Simulation summary

An ordered alloy with Zn substituting for 1 of 8 Ga atoms in gallium(III) arsenide [No. 216] (neutral Ga7ZnAs8 supercell, space group F-43m, (111)[11-2] shear, all other stress components relaxed) was studied in r²SCAN, where its true shear stress at a shear strain of 21% equals 4.82 GPa, its true shear stress at a shear strain of 24.5% equals 5.28 GPa, its true shear stress at a shear strain of 28% equals 5.64 GPa, its true shear stress at a shear strain of 31.5% equals 5.92 GPa, its true shear stress at a shear strain of 35% equals 6.11 GPa and its true shear stress at a shear strain of 38.5% equals 6.13 GPa.

Within r2SCAN+rVV10, a short-circuited Mo(110)/Hf0.5Zr0.5O2(001)/Mo(110) capacitor with a polar Pca2_1 film (8 cation planes thick, ordered alloy, bcc Mo strained to fit the film, abrupt single-domain model, polarization counted from cubic fluorite, with Ta in place of all the outermost cations and 1/2 O added for each outermost cation at its top interface, polarized away from the top interface) (remark: not checked against measurements) is found to have a polarization along the film normal for the mid-film structure at zero electric field, with respect to cubic fluorite of 48.7 μC/cm2, an electric displacement D at the film center of 47.3 μC/cm2, an out-of-plane strain at the film centre with respect to bulk constrained to the same in-plane lattice of 0.0 % and an avg. out-of-plane polar cation–anion offset (bulk) of 0.29 Å.

Within HSE, interstitial germanium in carbon [No. 227] (lowest-energy structure on the migration pathway) (remark: the same calculation in r2SCAN missed its lab check) is found to have a lowest eigenvalue of the elastic dipole tensor in charge state 0 (positive for lattice expansion) of 43.4 eV, a middle principal value of the elastic dipole tensor Pij at q = 0 (positive = expands the crystal) of 48.6 eV and a largest eigenvalue of the defect force-dipole tensor at charge 0 (positive when the defect expands the lattice) of 93.7 eV.

Within rev-vdW-DF2//r2SCAN+rVV10, the etch reaction YF3(s) + 2 NH3(g) → YF3(NH3)2(g) of bulk YF3 [Pnma] (remark: only r2SCAN+rVV10 has a lab check's verdict) is found to have an overall reaction energy per removed atom of 1.84 eV.

A native gallium interstitial in IGZO [No. 10] (cation-ordered structure, total magnetic moment 1 μB for q = +2 and 0 μB for q = +1, metastable configuration at q = +1) was studied in r²SCAN (remark: one charge is never the lowest (negative U); the same atoms are lower as another defect; from an extrapolated curve; such barriers missed their lab check, and real ones can be far lower), where its Marcus barrier for electron capture in charge state +2 equals 0.11 eV and its Marcus-theory energy barrier to hole capture, initial charge +1 equals 0.68 eV.

α-In2Se3-like monolayer In2S3 (relaxed from a polar start, fourfold metal below and sixfold above) was studied in r2SCAN+rVV10 (remark: not checked against measurements; another form is lower than the polar one), where its length of the shortest In–S bond at the 4-coordinated In site equals 2.38 Å, its maximum In–S bond length for In with coordination number 4 equals 2.51 Å, its length of the shortest In–S bond at the 6-coordinated In site equals 2.54 Å and its maximum In–S bond length for In with coordination number 6 equals 2.77 Å.

gaseous Te(CF3)2⁻ (doublet, anion of: bis(trifluoromethyl)tellurium) was studied in ωB97X-D3(BJ), where its zero point energy (ZPE) equals 0.680 eV.

gaseous ZrCpBr3 (name: tribromo(cyclopentadienyl)zirconium) was studied in ωB97M-V//ωB97X-D3(BJ), where its carbon 2p content of the orbital vacated by vertical electron removal equals 55 %, its bromine 4p content of the orbital vacated by vertical electron removal equals 39 % and its root-mean-square (RMS) radius of the orbital from which the electron is removed in vertical ionization equals 2.5 Å.

Ti(C6H6) adsorbed on the Si-terminated TiSi(210) surface (b < c < a) was studied in optB88-vdW//rev-vdW-DF2 (remark: the same calculation in rev-vdW-DF2 missed its lab check), where its formation energy referenced to solid Ti and gas-phase CH4 and H2 equals 5.07 eV.

CO2 adsorbed on N-terminated ε-TaN(10-11) was studied in r2SCAN+rVV10//rev-vdW-DF2 (remark: the same calculation in rev-vdW-DF2 missed its lab check), where its E_ads (negative if bound) equals -2.90 eV and its formation energy relative to H2O(g), CH4(g) and H2(g) equals -0.58 eV.

Within HISS, a substitutional nitrogen impurity (N_O) in amorphous In-Ga-Zn-O of composition In:Ga:Zn = 1:4:1 (at an O position whose bonds measured 1.81 and 1.91 Å to Ga and 2.12 Å to In before the defect was introduced) (remark: a learned potential made the glass; not checked against measurements, and a related check on crystals missed; a single hole may be bound too weakly; one site in one model) is found to have an effective U parameter (correlation energy) of -0.13 eV.

Within LAK on r2SCAN geometries, a Ga atom (bonded to 5 O at 1.92 to 2.01 Å) in amorphous In-Ga oxide (In:Ga = 1:1) (defect-free, quenched sample 1) (remark: such values missed their lab check; a learned potential made the glass) is found to have a ⁷¹Ga quadrupole coupling constant (C_Q) of 11.3 MHz.

Within PBE0-D3(BJ)//ωB97X-D3(BJ), an intermediate of the gas-phase silylation Rh(CH2CHCHCH2)Cp + SiH4 → Rh(CH2CHCHCH2)(SiH3) + CpH (singlet, whose only reacting bonds are the old Rh-C and the new Rh-Si, off the path) (remark: not checked against measurements) is found to have a H(298 K) − ΣH(free reactants, 298 K) of -29.8 kJ/mol.

An O atom (bonded to 1 In and 3 Zn; 2.79 Å from the defect) at an O vacancy holding two H (charge 0; as two H on metals; the missing O was bonded to 1 In, 1 Ga and 1 Zn; nearest metals Zn at 1.9 Å, Ga at 1.9 Å, In at 2.3 Å, Zn at 3.4 Å and Zn at 3.5 Å) in a-In–Ga–Zn–O with cation ratio In:Ga:Zn = 5:1:6 was studied in LAK on r2SCAN geometries (remark: such values missed their lab check; a learned potential made the glass), where its oxygen-17 quadrupolar coupling C_Q equals 1.87 MHz.

Within r2SCAN+rVV10, a free-standing (001) film of 12 cation layers cut from polar orthorhombic (Pca21) HfO2 (polar axis c, bare, faces named by its polarization as cut) (remark: not checked against measurements; the film left that phase as it relaxed, and what it became depends on the search; the phase may yet survive in DFT; a lower form may have been missed) is found to have an effective coordination number in cation layer 1, counted from the positively polarized surface of 4.8, an effective coordination number in cation layer 2, counted from the positively polarized surface of 6.0, an effective coordination number in cation layer 3, counted from the positively polarized surface of 6.1, an effective coordination number in cation layer 4, counted from the positively polarized surface of 6.5, an effective coordination number in cation layer 5, counted from the positively polarized surface of 6.7 and an effective coordination number in cation layer 6, counted from the positively polarized surface of 6.7.

Within HSE, an O atom (bonded to 2 Si at 1.60 to 1.61 Å with an angle of 162°; 6.0 Å into the amorphous SiO2 from the interface at the N face (000-1) of GaN) in a stack of GaN capped with SiO2 on its polar surfaces (remark: one small model of the interface) is found to have an IAO atomic charge of oxygen in the electronic ground state of -0.92 e.

Within PBE0-D3(BJ)//ωB97X-D3(BJ), the gas-phase dissociative ionization e⁻ + HNEt2 → NHEt⁺ (rearranged) + C2H5 + 2 e⁻ (parent molecule: diethylamine) is found to have a 0 K thermochemical threshold energy of 8.70 eV.

Within LC-ωPBE, silicon dangling bond with two Si neighbors and one O neighbor, near the interface between Si(001) and SiO2 (1.2 Å into the Si from interface 1, total charge 0, reaction: Si• + HCl → Si-Cl + H) (remark: one path at one site in one model; the released atom ends up bonded, not free; an end point may not be fully relaxed; the path dips below its start; the path dips below its end; not checked against measurements) is found to have a reaction energy ΔEr (EFS − EIS) of -0.78 eV.

A native silicon interstitial in zinc-blende Si0.5Ge0.5 (an ordered alloy, charge +1, spin 1/2, about C1 symmetry, nucleus: Si with 4 Si at 2.34 to 2.41 Å and 1 Ge at 2.74 Å, part of the defect, 2.41 Å from the atom with the most spin) was studied in HSE (remark: this charge is never the stable one; sensitive to the k-mesh), where its N↑ − N↓ in the atom's Voronoi cell equals 0.010 electrons, its site-projected net spin of s character (PAW sphere) equals -0.001 electrons, its p-projected spin magnetization within the atom's PAW sphere equals -0.005 electrons and its integrated d spin density inside the atomic PAW sphere equals 0.004 electrons.

Ga_W at the 1/2⟨111⟩ screw dislocation in tungsten [No. 229] (b = 1/2⟨111⟩, ξ ∥ ⟨111⟩, defect repeated periodically every 8.2 Å along the line) was studied in GGA-PBEsol (remark: the same calculation in r2SCAN missed its lab check), where its defect–dislocation binding energy, positive for attraction equals 0.73 eV.

An O atom (in a molecule with no bond to the surface; bonded to H and C; donating an H bond to O) of intact adsorbed HCOOH on hydroxylated α-Al2O3(0001), with 15.3 bridging OH per nm² (coverage 0.73 per nm²) was studied in PBEsol ΔSCF on r2SCAN+rVV10 geometries (remark: not checked against measurements), where its binding-energy shift ΔEb of the O 1s photoemission peak, taking O attached to both H and C in gas-phase HCOOH as zero equals -2.99 eV.

Fe/1H-MoTe2 free-standing monolayer with one Te2 double vacancy, both Te atoms of a column removed (one Fe atom) (transition state for permeation through the layer) was studied in r2SCAN+rVV10, where its energy required to deform the sheet equals 1.86 eV.

HF/Si(100) at a coverage of 5.1 HF per nm², starting from the clean p(2×2) buckled-dimer surface (surface unit cell of 1.18 nm²) was studied in r2SCAN+rVV10 (remark: a rebuilt layer, which a real surface needn't reach), where its mean Bader charge before modification of surface Si bonded to 1 H of the added atoms equals -0.02 e, its mean Bader charge of surface Si bonded to 1 added H, after modification equals 0.76 e, its initial mean bond distance to back-bonded Si neighbors, intact bonds, for surface Si that takes up 1 added H equals 2.352 Å and its post-modification average Si–Si back-bond distance (unbroken bonds) at surface Si sites with 1 added H equals 2.367 Å.

Al(C2H5)3 adsorbed on Al-terminated θ-CuAl2(001) precovered with 2.2 acac per nm² (1.83 nm² cell, acac: acetylacetonate) was studied in rev-vdW-DF2 (remark: this method missed its lab check on clean surfaces; the surface itself rearranges; the layer rearranges into a higher form than its reference, and a lower one may exist; the layer has a lower arrangement that the search missed), where its E_ads (negative if bound) equals -0.84 eV.